- zinc-blende-type AlN alloyed with Mg and Mo at cation fractions of 25% and 8.33%, respectively, fully relaxed, single Al$_{32}$Mg$_{12}$Mo$_4$N$_{48}$ SQS: r²SCAN (remark: not checked against measurements) energy referenced to the wurtzite polymorph 8.4 meV per formula unit
- gaseous AlMe(SH), name: methyl(sulfanyl)aluminium: ωB97M-V without VV10//ωB97X-D3(BJ) (remark: not checked against measurements) mean static electronic polarizability volume α′ 11.2 Å3
- α-cristobalite SiO$_2$(101) surface with 4.9 single silanol groups per nm², O atom (in C6H18N3O3Sn; bonded to O and C; accepting an H bond from O) of the adsorbed product of the step O-Sn(NMe2)3* + O3 → O-Sn(NMe2)2(NMeCH2-OOOH)* (earlier: Sn(NMe2)4 binds at O-H and loses NMe2 as HNMe2), adsorbed at an areal density of 0.61/nm²: HSE06 ΔSCF on r2SCAN+rVV10 geometries (remark: its lab check passed, but had no case like this; the product may have lower forms; less sure, as electrons probably drifted into a level that the hole pulls down) binding energy E$_b$ of the oxygen 1s level with respect to the vacuum level of the surface without adsorbates (calibrated to one measured line) 539.45 eV, E$_B$(O 1s) − E$_B$(substrate O 1s) 1.50 eV
- C2H4 adsorbed on Si(110), with one H on each top Si atom, coverage 0.80 per nm², reacted: C2H5 (with H from the surface, on Si): RPBE-D3//r2SCAN+rVV10 (remark: not checked against measurements; other products may be lower) energy change on reactive adsorption of the gas-phase molecule (negative if exothermic) -1.39 eV
- Ru (P63/mmc), Ni on Ru's site at the basal ⟨a⟩ edge dislocation, Burgers vector 1/3⟨11-20⟩, line along ⟨1-100⟩, glide plane (0001), one defect per 9.3 Å of line: r2SCAN on PBEsol geometries (remark: this method missed its lab check in other metals) segregation energy to the dislocation, sign chosen so that positive means attraction 0.89 eV
- bare monoclinic HfO2(-111), ordered monolayer of the phosphonic acid C11H25O4P (R-PO(OH)2 → RPO3H* + H*, R = 11-hydroxyundecyl, H* on a surface anion), 2.29 molecules per nm², 1 per cell: rev-vdW-DF2 (remark: this kind of calculation missed its lab check; such changes were mostly too negative; protons moved, so the layer isn't quite the equation's product) work function change upon coating (vacuum level shift, no band bending) -1.34 eV
- an extra Cu atom in amorphous SiO2 with one OH group to six Si, charge +1, mean over cells: RPA on r2SCAN's orbitals (remark: not checked against measurements; the glass is a bond-switching model; from 1 of 3 cells) migration-barrier difference from r2SCAN for moving 10 Å out of the lowest-energy site -0.04 eV
- BAs (F-43m), twin lamella three spacings thick on (111), both faces together: HSE06 on r2SCAN geometries electron potential-energy step across the fault, towards the cation face -0.062 eV
- reaction Ni(CH2CHCH2)(Cp)* + H* → Ni(CH2CHCH2)* + CpH* on Ni(111): harmonic transition-state theory on r2SCAN+rVV10//rev-vdW-DF2 (remark: the same calculation in rev-vdW-DF2 missed its lab check on barriers; the path may rise further; a lower path, on which other bonds change too, may exist; only an estimate, as no saddle converged) log10 of the forward rate constant in site⁻¹ s⁻¹ at 200 °C and unit coverages 6.5, log10 of the forward rate constant in site⁻¹ s⁻¹ at 300 °C and unit coverages 7.5, log10 of the forward rate constant in site⁻¹ s⁻¹ at 400 °C and unit coverages 8.1, log10 k$_b$ (s⁻¹ per site, unit coverages) at 300 °C 1.8
- the reaction Ta(NH)Br3* → Ta(HBr)NBr2* on N-terminated ε-TaN(10-11): harmonic transition-state theory on RPBE//rev-vdW-DF2 (remark: only an estimate, as no saddle converged) log₁₀ of the forward rate constant k$_f$ (s⁻¹) at 200 °C -5.8, log₁₀ of the forward rate constant k$_f$ (s⁻¹) at 300 °C -2.5, log₁₀ of the forward rate constant k$_f$ (s⁻¹) at 400 °C -0.2, lg(k$_{rev}$/s⁻¹) at 300 °C 7.5
- a-InGaO (In:Ga = 3:1), O atom (of a hydroxyl; neighbours Ga at 1.93 Å (which has 4 O), In at 2.23 Å (6 O); H at 0.980 Å; 0.98 Å from the defect) at interstitial H (charge +1; as a hydroxyl; nearest metals Ga at 2.5 Å, In at 2.7 Å, Ga at 2.9 Å, Ga at 3.2 Å and In at 3.2 Å), broadening of 1 eV, energy axis shifted so the ZnO peak matches experiment: r2SCAN with half a core hole (remark: such values missed their lab check; a learned potential made the glass) onset energy of the oxygen K-edge NEXAFS spectrum at the 0.25 Mb level 533.88 eV, spectral centroid E$_c$ of the oxygen K-edge absorption in the range 528 to 548 eV 539.89 eV, O K-edge XAS peak position (1st of 2 peaks) 537.4 eV, energy of the 2nd of 2 maxima in the oxygen K-edge X-ray absorption spectrum 540.1 eV
- single Mg atom on free-standing graphene with a three-atom vacancy: r2SCAN+rVV10 (remark: not checked against measurements; leaving the opening costs more) cross-layer diffusion barrier starting at the landing site 0.19 eV
- cyclo[CH(SiH$_2$)CHCHCHCH](ads) → cyclo[CH(SiH)CHCHCHCH](ads) + H(ads) over Si-terminated NiSi$_2$ (111): r2SCAN+rVV10//rev-vdW-DF2 (remark: not checked against measurements) Δ$_r$E for separately adsorbed species 0.00 eV
- α-quartz germania, Li interstitial: HSE06 closest lithium–oxygen distance, charge state +1 1.96 Å
- amorphous In-Ga-Zn-O (In:Ga:Zn = 10:1:1), In atom (bonded to 5 O; 3.79 Å from the defect) at an O vacancy (charge +2; the missing O was bonded to 4 In; nearest metals In at 2.1 Å, In at 2.3 Å, In at 2.7 Å, In at 2.9 Å and In at 3.2 Å): r²SCAN (remark: such values missed their lab check, which had only other elements; a learned potential made the glass) ¹¹⁵In nuclear quadrupole coupling constant (C_Q) 316 MHz, asymmetry η$_Q$ of the quadrupole coupling tensor 0.07
- the reaction Mo(CH3NCH2)(N(CH3)2)* → Mo(N(CH3)2)* + CH3NCH2* on Mo(111): optB88-vdW//rev-vdW-DF2 (remark: this method puts whole depositions too far uphill) Δ$_r$E for separately adsorbed species -0.08 eV
- amorphous InGaZnO4 of low density (4.75 g/cm³), In atom (with a share of the trapped electrons; neighbours O at 2.11 and 2.21 Å; nearest metal Zn at 2.66 Å; 2.28 Å from the defect) at an O vacancy holding one H (charge -1; as H on metal; the missing O was bonded to 2 In and 1 Zn; nearest metals Zn at 1.8 Å, In at 2.3 Å, In at 2.3 Å, Ga at 3.2 Å and Ga at 3.7 Å): r2SCAN ΔSCF (remark: not checked against measurements; a learned potential made the glass; metals trap two of the electrons, and in HSE06 such forms are almost never as stable as charge +1; without the cell's charged background, about 0.2 eV higher per unit of positive charge) In 3d core-level binding energy shift relative to the In average in the defect-free film -0.12 eV
- Al-substituted 4H-SiC (P63mc, 6.25% of C atoms replaced, dopant density 3.0×10²¹ cm⁻³), periodic neutral impurity centers of 3m symmetry, hexagonal site with a first shell of 4 Si, pristine r2SCAN lattice vectors, non-SOC calculation: TASK on r2SCAN geometries (remark: not checked against measurements; another form is close in energy, and other methods may prefer it) calculated mean energy of the lowest minority-spin impurity band in the gap (above the valence band edge) 0.62 eV, calculated bottom of the lowest minority-spin impurity band in the gap (above the valence band edge) -0.06 eV, calculated top of the lowest minority-spin impurity band in the gap (above the valence band edge) 1.18 eV, electron filling of the lowest-energy minority-spin impurity band in the bandgap 100 %, share on Al of the lowest minority-spin impurity band in the gap 20 %, projected weight on the aluminum dopant's neighbours of the lowest minority-spin impurity band in the band gap 35 %
- near-interfacial V_O defect with one N atom added, a-Al$_2$O$_3$ on a-InGaZnO$_4$, a-InGaZnO$_4$ side of interface 1, d = 1.5 Å: TASK (remark: one site in one model; a metastable level in HSE06; the same calculation in HSE06 missed its lab check) (+1/0) charge transition level above the a-InGaZnO$_4$ VBM 1.00 eV
- LaPd$_5$ (P6/mmm), r²SCAN geometry: r²SCAN specific Sharvin conductance, (0001) plane 0.736 ×10¹⁵ S/m², specific Sharvin conductance, (10-10) plane 0.492 ×10¹⁵ S/m², specific Sharvin conductance, (11-20) plane 0.504 ×10¹⁵ S/m², specific Sharvin conductance, (10-11) plane 0.700 ×10¹⁵ S/m²
- H_O in the TiN(001)/m-HfO$_2$(010)/TiN(001) stack, 1.8 angstrom from the electrode's outer atomic plane at interface no. 1, bonding partners 3 Hf and 1 Ti, 9.4×10¹³ per square centimetre: HSE06 (remark: one site in one model) number of electrons donated to the metal gate by the defect, Bader partitioning 0.49, QTAIM atomic charge of H -0.62 e
- Ca-Hf co-doped wurtzite GaN with 12.5% Ca and 12.5% Hf on the cation sites, fully relaxed, single Ga$_{36}$Ca$_6$Hf$_6$N$_{48}$ SQS, single domain: PBEsol (remark: not checked against measurements) stiffness coefficient C11 257 GPa, stiffness coefficient C12 125 GPa, stiffness coefficient C13 106 GPa, stiffness coefficient C33 237 GPa, stiffness coefficient C44 69 GPa
- gaseous Nb(NtBu)(NEt2), name: (tert-butylimido)(diethylamido)niobium: ωB97X-D3(BJ) (remark: a ground state's spin is unsure) shortest Nb–N bond length (central atom to ligand) 1.753 Å, center-to-ligand d$_{max}$(Nb–N) 2.000 Å, N–Nb–N interatomic angle 115 deg
- Ce-doped monoclinic HfO$_2$ (P21/c) with 12.5% of cation sites substituted, on a (111) polar-phase template at +2% epitaxial strain, in its own energetically favored orientation, one Hf$_{28}$Ce$_4$O$_{64}$ quasirandom configuration: LDA (remark: not checked against measurements) minimum pseudocubic lattice parameter 4.956 Å, pseudocubic lattice parameter b$_{pc}$, with a$_{pc}$ ≤ b$_{pc}$ ≤ c$_{pc}$ 5.085 Å, longest pseudocubic lattice parameter 5.304 Å